Calculated properties

HSE06 predicts that an isolated sheet of GeInSbTe₄ has a calculated band-gap energy of 0.8 eV.
PBE+D3(BJ) gives disodium disulfide (#216) a calculated band-gap energy of 0.0 eV.
LDA gives ZrOTe (#216) a calculated band-gap energy of 0.5 eV.
WC gives Ba₂ScNbO₆ (#25) a calculated band-gap energy of 1.1 eV.
GGA-PBEsol predicts that Ge₃Si (#164) (remark: doubtful: the gap is so narrow that the bands may be crossed or inverted) has a calculated band-gap energy of 0.1 eV.
GGA-PBE predicts that TaNbC (#156) (P3m1 ordering, 50% unlike pairs) has a calculated band-gap energy of 0.0 eV.
HSE06@PBE predicts that rutile-type zirconium oxide has a calculated band-gap energy of 5.6 eV. Measurements on ZrO2 (phase not stated) find a band gap of 5.7 eV (approximate).
r²SCAN predicts that Cd₅HgS₃Te₃ (#156) (remark: doubtful: the gap is so narrow that the bands may be crossed or inverted) has a calculated band-gap energy of 0.0 eV.
HSE06@PBE gives CaZn₃Te₄ (#38) a calculated band-gap energy of 1.8 eV.
HSE06+D3(BJ) gives Ge₃Si₃N₈ (#9) a calculated band-gap energy of 5.0 eV.
rev-vdW-DF2 gives Re₂N₃F₃ (#5) a calculated band-gap energy of 0.0 eV.
GGA-PBE gives GeZrO₄ (#65) (+2% strain along [010], no Poisson relaxation) a calculated band-gap energy of 1.4 eV.
vdW-DF-cx predicts that In3Ga2AsSb4 (R3m) (-0.8% biaxial strain in the (0001) plane) has a calculated band-gap energy of 0.0 eV.
LDA predicts that tetragonal K2SnCl6 (P4/mnc) has a calculated band-gap energy of 2.4 eV.
GGA-PBE gives GeSiO₄ (#216) a calculated band-gap energy of 4.1 eV.
GGA-PBE predicts that ReAg (#65) has a calculated band-gap energy of 0.0 eV.
GGA-PBE predicts that Nb₅N₆ (#193) (+3.6% uniaxial deformation along [11-20]) has a calculated band-gap energy of 0.0 eV.
r2SCAN+D3(BJ) predicts that Sb₂SSeTe (#160) has a calculated band-gap energy of 0.4 eV.
HSEsol gives PbSb2O6-type calcium metaantimonate (#162) (+2.4% equibiaxial strain in (10-10), other strain components zero) a calculated band-gap energy of 4.2 eV. As measured, unstrained CaSb2O6 (layered structure, P-31m) has a band gap of 3.6 eV.
GGA-PBEsol predicts that Ga₄AlN₂Sb₃ (#160) has a calculated band-gap energy of 0.0 eV.
LAK predicts that RuCoSi₄ (#166) has a calculated band-gap energy of 0.0 eV.
PBE0 predicts that Na₂NbNO₆ (#155) has a calculated band-gap energy of 4.2 eV.
GW (G₀W₀@PBE) gives PbTiO3 (Amm2) (-3% biaxial strain in the (100) plane) a calculated band-gap energy of 3.7 eV.
GFN1-xTB (tight binding) gives WMo2ReS8 (P-6m2) (-1.2% biaxial strain in the (0001) plane) (remark: doubtful: it relaxed to a cell whose proportions differ from the given one's by over 8%) a calculated band-gap energy of 0.0 eV.